Calculated properties

HISS run on Co2In3 (P-3m1) finished: density of states within about 0.4 eV of the Fermi energy = 0.240 states/eV per atom, DOS spin polarization near E_F = 0.05 %, largest on-site spin moment = 1.894 Bohr magnetons